When gaseous MoHCl⁻ (sextet, anion of: chlorohydridomolybdenum) is calculated with ωB97X-D3(BJ), the Mo-H distance is 1.841 Å, the Mo-Cl distance is 2.477 Å and the Cl-Mo-H angle is 180 degrees.